DFT results

Crystal	Symmetry	Case	Theory	Result
Fe2AlO4 spinel	Fd-3m	-	r2SCAN	E_f -2.1 eV per atom
(101) DyNi₂B₂ surface	C2/c, no. 15	NiB termination above Dy	r2SCAN	direction-averaged surface stress (tensile positive) 1.7 N/m